Relaxed structures from a DFT study of interstitial Zr at the 30° Shockley partial in Si (Fd-3m)

They can include metastable forms and reference structures, such as a clean host or a free molecule. Learned potentials proposed many of the starting structures, and made any amorphous part.

The defect in the dipole's cell (Si576Zr, charge -1, net moment 0.9 μB), relaxed in r2SCAN:
577
Lattice="20.5541 -18.8822 0.9265 19.5229 18.8822 -0.7957 0 0 15.3992" pbc="T T T"
Si 11.989 9.024 -0.322
Si 27.567 9.82 -0.264
Si 16.497 5.889 -0.157
Si 25.383 6.666 -0.175
Si 25.362 9.016 -0.185
Si 14.228 9.813 -0.216
Si 14.249 12.183 -0.207
Si 16.55 3.533 -0.087
Si 23.225 3.529 -0.07
Si 23.172 5.881 -0.126
Si 18.723 6.669 -0.127
Si 18.703 9.026 -0.144
Si 20.928 9.807 -0.137
Si 20.937 12.164 -0.109
Si 23.157 12.948 -0.132
Si 16.494 12.963 -0.126
Si 23.194 15.304 -0.065
Si 21.017 2.741 -0.047
Si 16.573 15.324 -0.045
Si 18.813 16.111 -0.014
Si 12.382 -0.412 0.145
Si 18.916 -0.397 0.084
Si 14.554 0.389 0.072
Si 21.12 0.388 0.065
Si 12.423 -2.779 0.27
Si 25.734 -2.743 0.272
Si 28.073 -6.684 0.405
Si 10.287 -6.034 0.439
Si 10.285 -3.726 0.44
Si 30.312 -5.902 0.506
Si 30.225 -3.551 0.466
Si 8.048 -6.73 0.557
Si 5.878 -2.776 0.673
Si 32.588 -2.692 0.774
Si 5.956 -0.395 0.851
Si 3.792 0.408 0.941
Si 39.559 -0.403 1.067
Si 37.373 0.413 1.114
Si 4.068 2.763 1.165
Si 6.336 3.527 1.246
Si 32.821 -0.324 1.272
Si 6.378 5.89 1.322
Si 33.109 3.656 1.469
Si 33.128 5.983 1.499
Si 8.627 6.642 1.52
Si 28.702 6.709 1.608
Si 28.688 9.049 1.632
Si 10.873 9.824 1.581
Si 9.19 -0.625 1.72
Si 10.952 2.692 1.681
Si 30.908 2.882 1.658
Si 13.135 5.877 1.678
Si 26.504 5.892 1.739
Si 15.353 9.033 1.723
Si 24.253 9.796 1.75
Si 13.176 3.515 1.762
Si 26.548 3.538 1.791
Si 19.841 5.882 1.807
Si 15.365 6.67 1.752
Si 22.059 6.664 1.799
Si 22.036 9.016 1.784
Si 17.585 9.813 1.776
Si 24.254 12.146 1.774
Si 17.601 12.174 1.801
Si 19.834 12.954 1.824
Si 17.679 2.743 1.861
Si 24.346 2.743 1.857
Si 19.895 3.527 1.868
Si 19.894 15.311 1.901
Si 22.119 16.106 1.886
Si 15.599 -0.4 2.045
Si 22.254 -0.399 1.992
Si 28.826 -0.38 1.956
Si 11.25 0.367 2.042
Si 17.804 0.392 2.007
Si 24.454 0.389 1.962
Si 17.978 -16.099 2.101
Si 20.202 -15.311 2.084
Si 20.169 -3.534 2.119
Si 15.724 -2.753 2.133
Si 22.383 -2.751 2.126
Si 20.247 -12.953 2.155
Si 22.475 -12.175 2.172
Si 15.825 -12.143 2.211
Si 15.823 -9.797 2.236
Si 22.489 -9.816 2.202
Si 18.04 -9.018 2.198
Si 24.72 -9.041 2.248
Si 18.015 -6.668 2.186
Si 24.707 -6.679 2.227
Si 13.57 -5.905 2.248
Si 20.231 -5.887 2.176
Si 13.527 -3.552 2.197
Si 26.892 -3.531 2.224
Si 26.938 -5.894 2.303
Si 9.171 -2.884 2.331
Si 29.115 -2.707 2.32
Si 30.885 0.624 2.273
Si 29.196 -9.861 2.403
Si 11.386 -9.063 2.352
Si 11.374 -6.726 2.375
Si 31.445 -6.68 2.466
Si 6.942 -5.959 2.501
Si 6.963 -3.62 2.548
Si 33.687 -5.902 2.631
Si 33.726 -3.529 2.691
Si 7.26 0.363 2.7
Si 36.003 -2.758 2.796
Si 2.724 -0.407 2.86
Si 0.536 0.403 2.91
Si 36.282 -0.402 3.023
Si 34.124 0.421 3.128
Si 7.482 2.703 3.154
Si 34.208 2.796 3.326
Si 32.021 6.737 3.44
Si 9.752 3.43 3.538
Si 29.79 3.719 3.549
Si 9.754 5.821 3.478
Si 29.786 6.028 3.55
Si 11.991 9.021 3.532
Si 11.99 6.643 3.579
Si 14.226 9.818 3.635
Si 27.581 9.807 3.586
Si 14.318 2.734 3.729
Si 27.653 2.767 3.72
Si 16.494 5.882 3.692
Si 23.18 5.883 3.722
Si 18.719 6.667 3.723
Si 25.392 6.672 3.673
Si 18.703 9.025 3.704
Si 25.367 9.022 3.665
Si 20.929 9.807 3.712
Si 14.246 12.19 3.65
Si 20.943 12.164 3.738
Si 23.167 12.948 3.715
Si 16.489 12.96 3.728
Si 21.024 2.744 3.803
Si 16.544 3.525 3.765
Si 23.233 3.53 3.778
Si 16.536 15.321 3.802
Si 23.22 15.306 3.781
Si 18.782 16.11 3.83
Si 18.949 -0.394 3.928
Si 25.521 -0.4 3.923
Si 21.15 0.392 3.912
Si 27.695 0.399 3.854
Si 21.285 -16.111 3.999
Si 16.893 -15.296 4.047
Si 23.526 -15.32 4.025
Si 19.049 -2.747 4.033
Si 14.443 0.386 3.954
Si 23.58 -12.961 4.099
Si 16.923 -12.943 4.115
Si 19.143 -12.163 4.089
Si 19.148 -9.808 4.119
Si 21.371 -9.03 4.123
Si 21.349 -6.675 4.108
Si 16.902 -5.888 4.112
Si 23.574 -5.898 4.136
Si 16.844 -3.537 4.059
Si 23.515 -3.542 4.069
Si 12.416 -2.775 4.128
Si 25.733 -2.748 4.108
Si 12.23 -0.429 4.052
Si 25.822 -12.189 4.165
Si 25.844 -9.821 4.186
Si 14.712 -9.022 4.171
Si 14.692 -6.675 4.162
Si 12.504 -9.818 4.256
Si 28.084 -9.043 4.3
Si 28.088 -6.664 4.253
Si 10.243 -5.914 4.296
Si 30.327 -5.845 4.349
Si 10.225 -3.553 4.304
Si 30.335 -3.456 4.294
Si 8.045 -6.729 4.409
Si 5.923 -2.795 4.516
Si 32.618 -2.719 4.62
Si 6.138 -0.433 4.638
Si 3.933 0.391 4.744
Si 30.927 0.616 4.73
Si 39.495 -0.404 4.948
Si 32.984 -0.392 5.013
Si 37.303 0.403 5.008
Si 4.091 2.755 5.004
Si 6.352 3.518 5.079
Si 6.389 5.886 5.163
Si 33.133 3.626 5.27
Si 33.139 5.962 5.334
Si 30.933 2.87 5.381
Si 8.633 6.644 5.364
Si 10.873 9.839 5.427
Si 10.924 2.677 5.546
Si 13.126 5.864 5.532
Si 28.695 6.723 5.512
Si 28.686 9.059 5.51
Si 13.16 3.498 5.617
Si 26.542 3.545 5.645
Si 26.499 5.898 5.598
Si 15.36 6.657 5.599
Si 22.061 6.664 5.646
Si 15.353 9.02 5.567
Si 22.035 9.016 5.634
Si 17.585 9.807 5.624
Si 24.252 9.795 5.6
Si 24.248 12.143 5.63
Si 17.606 12.167 5.649
Si 28.982 -0.358 5.708
Si 17.684 2.746 5.709
Si 24.343 2.746 5.713
Si 19.9 3.53 5.717
Si 19.843 5.884 5.656
Si 19.838 12.952 5.669
Si 19.892 15.31 5.734
Si 22.123 16.106 5.72
Si 17.827 0.395 5.833
Si 24.445 0.393 5.845
Si 20.188 -15.315 5.937
Si 15.632 -0.4 5.854
Si 22.248 -0.4 5.863
Si 17.96 -16.11 5.954
Si 20.239 -12.957 6.007
Si 22.469 -12.173 6.024
Si 18.039 -9.021 6.049
Si 18.013 -6.669 6.039
Si 20.229 -5.889 6.027
Si 13.532 -3.554 6.046
Si 20.167 -3.535 5.968
Si 15.728 -2.752 5.976
Si 22.38 -2.753 5.973
Si 11.094 0.347 5.992
Si 15.827 -12.148 6.055
Si 15.823 -9.8 6.085
Si 22.487 -9.813 6.051
Si 24.721 -9.035 6.099
Si 24.712 -6.672 6.074
Si 13.575 -5.905 6.091
Si 26.945 -5.881 6.148
Si 26.905 -3.514 6.061
Si 29.14 -2.693 6.137
Si 11.383 -9.058 6.183
Si 11.376 -6.724 6.179
Si 29.2 -9.856 6.25
Si 31.438 -6.66 6.315
Si 9.145 -2.874 6.311
Si 6.936 -5.963 6.357
Si 6.946 -3.625 6.428
Si 33.684 -5.899 6.497
Si 33.727 -3.527 6.557
Si 35.992 -2.761 6.667
Si 2.784 -0.406 6.652
Si 0.594 0.4 6.713
Si 7.094 0.392 6.654
Si 36.166 -0.397 6.92
Si 9.145 -0.621 6.966
Si 33.962 0.426 7.023
Si 7.452 2.721 7.024
Si 34.165 2.789 7.173
Si 9.746 5.826 7.331
Si 32.029 6.725 7.28
Si 9.735 3.439 7.394
Si 29.852 3.547 7.386
Si 29.831 5.907 7.391
Si 11.984 6.646 7.427
Si 11.987 9.024 7.377
Si 27.567 9.821 7.441
Si 16.498 5.889 7.542
Si 25.384 6.668 7.528
Si 25.361 9.017 7.517
Si 14.231 9.796 7.479
Si 14.257 12.158 7.488
Si 14.332 2.735 7.575
Si 27.662 2.764 7.564
Si 16.551 3.533 7.613
Si 23.23 3.531 7.632
Si 23.173 5.883 7.575
Si 18.723 6.671 7.573
Si 18.702 9.028 7.556
Si 20.927 9.808 7.562
Si 20.935 12.165 7.591
Si 23.156 12.947 7.568
Si 16.496 12.951 7.575
Si 16.564 15.311 7.646
Si 23.191 15.304 7.633
Si 25.637 -0.395 7.743
Si 27.852 0.417 7.654
Si 21.021 2.742 7.655
Si 18.806 16.107 7.675
Si 21.296 -16.114 7.838
Si 12.38 -0.411 7.846
Si 18.921 -0.395 7.788
Si 14.552 0.389 7.774
Si 21.129 0.389 7.772
Si 16.867 -15.312 7.899
Si 23.535 -15.324 7.862
Si 23.584 -12.965 7.942
Si 19.134 -12.171 7.94
Si 16.837 -3.535 7.909
Si 23.518 -3.536 7.91
Si 19.043 -2.749 7.882
Si 25.74 -2.748 7.945
Si 16.911 -12.954 7.966
Si 25.826 -12.196 8.008
Si 19.145 -9.814 7.968
Si 25.844 -9.827 8.033
Si 14.706 -9.028 8.02
Si 21.369 -9.032 7.973
Si 14.682 -6.679 8.014
Si 21.352 -6.674 7.956
Si 16.893 -5.888 7.963
Si 23.577 -5.894 7.983
Si 12.423 -2.778 7.972
Si 12.492 -9.812 8.101
Si 28.082 -9.044 8.148
Si 28.081 -6.664 8.102
Si 10.286 -6.031 8.142
Si 10.284 -3.724 8.142
Si 30.302 -3.451 8.141
Si 30.316 -5.842 8.204
Si 8.047 -6.729 8.259
Si 5.877 -2.776 8.372
Si 32.577 -2.718 8.466
Si 5.953 -0.395 8.55
Si 3.789 0.407 8.64
Si 39.567 -0.408 8.757
Si 37.384 0.404 8.799
Si 4.067 2.762 8.864
Si 6.335 3.526 8.945
Si 32.84 -0.387 8.952
Si 6.377 5.89 9.021
Si 33.12 3.615 9.14
Si 33.135 5.953 9.184
Si 8.626 6.644 9.218
Si 28.705 6.711 9.318
Si 28.69 9.051 9.337
Si 10.869 9.837 9.275
Si 9.187 -0.624 9.421
Si 10.951 2.693 9.381
Si 30.915 2.868 9.352
Si 13.135 5.877 9.377
Si 26.508 5.893 9.442
Si 15.354 9.028 9.424
Si 13.175 3.515 9.462
Si 26.557 3.54 9.499
Si 19.84 5.883 9.507
Si 15.366 6.667 9.452
Si 22.058 6.665 9.499
Si 22.035 9.018 9.485
Si 17.585 9.813 9.478
Si 24.252 9.797 9.451
Si 24.252 12.147 9.475
Si 17.6 12.174 9.508
Si 19.832 12.955 9.525
Si 17.68 2.745 9.561
Si 24.356 2.747 9.557
Si 19.897 3.529 9.568
Si 19.886 15.312 9.598
Si 22.112 16.106 9.583
Si 15.599 -0.399 9.745
Si 22.288 -0.397 9.689
Si 28.85 -0.39 9.656
Si 11.248 0.367 9.742
Si 17.804 0.393 9.707
Si 24.501 0.395 9.66
Si 17.975 -16.11 9.791
Si 20.198 -15.316 9.777
Si 20.17 -3.533 9.813
Si 15.725 -2.752 9.834
Si 22.384 -2.751 9.814
Si 20.243 -12.959 9.852
Si 15.824 -12.151 9.907
Si 22.472 -12.179 9.869
Si 15.823 -9.803 9.933
Si 22.485 -9.82 9.899
Si 18.039 -9.022 9.896
Si 24.716 -9.045 9.946
Si 18.016 -6.67 9.884
Si 24.702 -6.683 9.923
Si 13.57 -5.903 9.948
Si 20.232 -5.887 9.873
Si 13.528 -3.551 9.898
Si 26.875 -3.537 9.9
Si 30.923 0.601 9.931
Si 26.931 -5.899 10
Si 9.168 -2.883 10.032
Si 29.09 -2.723 9.998
Si 29.195 -9.857 10.101
Si 11.387 -9.061 10.055
Si 11.374 -6.724 10.076
Si 31.431 -6.664 10.168
Si 6.941 -5.958 10.202
Si 6.96 -3.619 10.248
Si 33.697 -5.946 10.329
Si 33.781 -3.593 10.304
Si 7.256 0.364 10.399
Si 36.029 -2.769 10.509
Si 2.719 -0.407 10.559
Si 0.529 0.399 10.61
Si 36.327 -0.414 10.719
Si 34.177 0.406 10.765
Si 7.479 2.703 10.853
Si 34.218 2.784 11.011
Si 32.033 6.72 11.13
Si 9.75 3.431 11.237
Si 9.752 5.821 11.176
Si 11.988 9.024 11.226
Si 29.812 3.698 11.258
Si 29.799 6.011 11.251
Si 11.987 6.646 11.275
Si 14.226 9.811 11.336
Si 27.581 9.807 11.288
Si 14.318 2.735 11.428
Si 27.668 2.762 11.426
Si 16.493 5.884 11.394
Si 23.181 5.882 11.422
Si 18.718 6.667 11.424
Si 25.394 6.67 11.374
Si 18.702 9.025 11.405
Si 25.367 9.02 11.365
Si 20.927 9.808 11.412
Si 14.248 12.18 11.358
Si 20.942 12.166 11.439
Si 23.165 12.95 11.415
Si 16.488 12.961 11.437
Si 21.027 2.744 11.501
Si 16.543 3.527 11.465
Si 23.236 3.529 11.477
Si 16.544 15.323 11.524
Si 23.215 15.307 11.479
Si 18.787 16.11 11.537
Si 18.957 -0.394 11.622
Si 25.567 -0.39 11.635
Si 21.161 0.391 11.603
Si 27.765 0.395 11.578
Si 21.278 -16.115 11.697
Si 16.898 -15.299 11.739
Si 23.519 -15.326 11.723
Si 19.055 -2.747 11.731
Si 14.442 0.386 11.653
Si 23.573 -12.969 11.797
Si 16.924 -12.946 11.813
Si 19.142 -12.165 11.787
Si 19.147 -9.81 11.818
Si 21.37 -9.031 11.821
Si 21.349 -6.675 11.807
Si 16.903 -5.889 11.81
Si 23.574 -5.898 11.833
Si 16.848 -3.537 11.757
Si 23.503 -3.542 11.758
Si 12.416 -2.774 11.828
Si 25.714 -2.741 11.777
Si 12.23 -0.429 11.751
Si 25.813 -12.2 11.863
Si 12.51 -9.831 11.949
Si 25.833 -9.837 11.885
Si 14.714 -9.025 11.868
Si 14.693 -6.677 11.86
Si 28.067 -6.692 11.949
Si 30.286 -3.51 11.942
Si 28.066 -9.061 11.999
Si 10.243 -5.913 11.997
Si 10.225 -3.553 12.004
Si 8.045 -6.728 12.11
Si 30.29 -5.873 12.063
Si 32.673 -2.887 12.19
Si 5.918 -2.794 12.215
Si 6.134 -0.432 12.338
Si 3.927 0.39 12.445
Si 30.992 0.581 12.362
Si 39.495 -0.403 12.657
Si 37.306 0.413 12.719
Si 4.086 2.754 12.704
Si 33.177 -0.242 12.753
Si 6.349 3.516 12.779
Si 6.385 5.883 12.862
Si 33.15 3.614 12.973
Si 33.147 5.953 13.029
Si 30.958 2.825 13.084
Si 8.631 6.642 13.063
Si 10.872 9.832 13.125
Si 10.924 2.678 13.246
Si 13.125 5.867 13.23
Si 28.701 6.713 13.208
Si 28.689 9.052 13.207
Si 13.159 3.5 13.316
Si 26.545 3.538 13.344
Si 26.502 5.892 13.296
Si 15.359 6.661 13.302
Si 22.06 6.663 13.345
Si 15.351 9.024 13.273
Si 22.035 9.016 13.333
Si 17.584 9.808 13.326
Si 24.251 9.795 13.299
Si 24.248 12.144 13.329
Si 17.684 2.746 13.407
Si 24.344 2.745 13.412
Si 19.9 3.529 13.414
Si 19.842 5.883 13.354
Si 17.606 12.169 13.353
Si 19.838 12.954 13.372
Si 19.895 15.312 13.441
Si 22.124 16.107 13.423
Si 15.633 -0.4 13.55
Si 29.016 -0.359 13.488
Si 17.828 0.394 13.527
Si 24.446 0.392 13.539
Si 20.188 -15.312 13.637
Si 22.249 -0.4 13.556
Si 17.96 -16.098 13.655
Si 20.239 -12.954 13.707
Si 22.468 -12.174 13.723
Si 18.042 -9.019 13.748
Si 18.015 -6.668 13.738
Si 20.232 -5.887 13.726
Si 13.534 -3.555 13.745
Si 20.173 -3.534 13.669
Si 26.816 -3.529 13.747
Si 15.731 -2.753 13.674
Si 22.388 -2.752 13.674
Si 11.094 0.348 13.691
Si 15.832 -12.146 13.754
Si 15.826 -9.799 13.783
Si 22.485 -9.814 13.751
Si 24.717 -9.041 13.797
Si 24.705 -6.678 13.775
Si 13.575 -5.907 13.79
Si 26.94 -5.899 13.849
Si 29.045 -2.842 13.836
Si 29.195 -9.86 13.948
Si 11.387 -9.066 13.877
Si 11.378 -6.73 13.876
Zr 31.409 -1.696 13.936
Si 31.439 -6.673 14.008
Si 9.143 -2.873 14.009
Si 6.935 -5.962 14.056
Si 6.944 -3.624 14.127
Si 33.677 -5.895 14.192
Si 33.783 -3.537 14.227
Si 36.004 -2.736 14.389
Si 2.781 -0.405 14.357
Si 0.59 0.401 14.42
Si 7.094 0.392 14.353
Si 36.156 -0.37 14.634
Si 9.145 -0.621 14.664
Si 7.451 2.721 14.724
Si 33.995 0.576 14.78
Si 34.204 2.9 14.921
Si 9.746 5.827 15.03
Si 32.029 6.717 14.975
Si 9.735 3.44 15.094
Si 29.852 3.522 15.077
Si 29.834 5.889 15.086
Si 11.984 6.646 15.127
Si 14.331 2.735 15.273
Si 27.658 2.749 15.263
Si 27.797 0.4 15.373
Si 21.292 -16.113 15.541
Si 25.592 -0.397 15.457
Si 16.903 -15.265 15.607
Si 23.532 -15.325 15.563
Si 23.581 -12.967 15.642
Si 19.149 -12.149 15.641
Si 16.839 -3.536 15.609
Si 23.516 -3.537 15.623
Si 19.046 -2.75 15.583
Si 16.932 -12.921 15.668
Si 25.822 -12.202 15.708
Si 19.154 -9.799 15.67
Si 25.838 -9.835 15.732
Si 14.706 -9.031 15.719
Si 21.376 -9.023 15.674
Si 14.682 -6.681 15.713
Si 21.355 -6.669 15.658
Si 16.893 -5.889 15.662
Si 23.579 -5.893 15.686
Si 12.492 -9.819 15.798
Si 28.074 -9.06 15.849
